At the LDA level, Co3Fe [Cmmm, #65] shows a density of states N(E) averaged over approximately EF ± 0.2 eV of 1.928 states/eV per atom, a mean magnitude of the group velocity on the Fermi surface of 2.121 10⁵ m/s, a spin polarisation near the Fermi level of 17.73 % and a highest spin moment of any atom of 1.583 μB.